First-principles data

Crystal  Space group  Method  n-type Fermi-level limit below EC [eV]  p-type pinning level E_pin − E_VBM [eV]
Ag2CdSnSe2S2  C2  the study of doping limits (r²SCAN+rVV10, against HSE06's band edges)  0.061  0.36
Ca4ZnO5  I4  the study of doping limits (r²SCAN, against HSE06's band edges)  1.284  0.72